Calculated properties

Calculations on Ca2Cu4Ga3Sn (space group P-4m2) with DFT-r2SCAN yield an electrons per atom (filled shells, Sn 5s) of 1.4, a band centre from the Fermi level (filled shells, Sn 5s) of -7.66 eV, an electrons per atom (filled shells, Sn 5p) of 3.2 and a band centre from the Fermi level (filled shells, Sn 5p) of -3.24 eV.
Calculations on KTl2PdF6 (space group P21/c) with DFT-r2SCAN yield an electrons per atom (filled shells, K 3p) of 6.0, a band centre from the valence band top (filled shells, K 3p) of -11.67 eV, an electrons per atom (filled shells, Tl 6s) of 1.9, a band centre from the valence band top (filled shells, Tl 6s) of -2.90 eV, an electrons per atom (filled shells, Tl 6p) of 0.4 and a band centre from the valence band top (filled shells, Tl 6p) of -3.40 eV.
Calculations on RbLu2CuSeS3 (space group Cmcm) with DFT-r2SCAN yield an electrons per atom (filled shells, Rb 4p) of 6.0, a band centre from the valence band top (filled shells, Rb 4p) of -10.93 eV, an electrons per atom (filled shells, Lu 5d) of 1.9, an electrons per atom (filled shells, Lu 4f) of 14, a band centre from the valence band top (filled shells, Lu 4f) of -5.20 eV and an electrons per atom (filled shells, Cu 3d) of 9.7.
With DFT-r2SCAN, we obtain for TaCoP (space group Pnma) an electrons per atom (filled shells, Ta 5d) of 4.3, a band centre from the Fermi level (filled shells, Ta 5d) of -3.71 eV, an electrons per atom (filled shells, Co 3d) of 7.9, a band centre from the Fermi level (filled shells, Co 3d) of -2.58 eV, an electrons per atom (filled shells, P 3p) of 3.6 and a band centre from the Fermi level (filled shells, P 3p) of -6.15 eV.
With r²SCAN+rVV10, we obtain for C18H14Br4N2O6 (space group P-1) an electrons per atom (filled shells, N 2p) of 3.3, a band centre from the valence band top (filled shells, N 2p) of -6.55 eV, an electrons per atom (filled shells, Br 4p) of 5.0 and a band centre from the valence band top (filled shells, Br 4p) of -2.32 eV.
With r²SCAN+U, we obtain for Mg14FeVO16 (space group P4/mmm) an electrons per atom (filled shells, Fe 3d) of 6.2, a band centre from the valence band top (filled shells, Fe 3d) of -4.53 eV, an electrons per atom (filled shells, V 3d) of 3.6, a band centre from the valence band top (filled shells, V 3d) of -1.09 eV, an electrons per atom (filled shells, O 2p) of 5.5 and a band centre from the valence band top (filled shells, O 2p) of -5.01 eV.
With DFT-r2SCAN, we obtain for Ca2Au7Al12 (space group P-3) an electrons per atom (filled shells, Au 5d) of 9.6, a band centre from the Fermi level (filled shells, Au 5d) of -6.00 eV, an electrons per atom (filled shells, Al 3p) of 2.3 and a band centre from the Fermi level (filled shells, Al 3p) of -3.87 eV.
Calculations on KRhP4O12 (space group C2/m) with DFT-r2SCAN yield an electrons per atom (filled shells, O 2p) of 4.8 and a band centre from the valence band top (filled shells, O 2p) of -4.36 eV.